Calculated properties

DFT-r2SCAN run on V2PdGa (P4/mmm) finished: formation energy = -0.30 eV per atom
DFT-PBEsol run on Li3Co4Ni2Ge3 (Imm2) finished: formation energy = -0.31 eV per atom